Calculations on the asymmetric 48.9° grain boundary (1 -4 0)/(-10 -2 7) (Σ51) in bcc Mo with r2SCAN meta-GGA (remark: not checked against measurements) yield a grain boundary energy of 2.24 J/m².

Calculations on the Σ3 (10-10) twin boundary in corundum Al2O3 with DFT (PBEsol) (remark: not checked against measurements) yield a grain boundary energy of 0.276 J/m².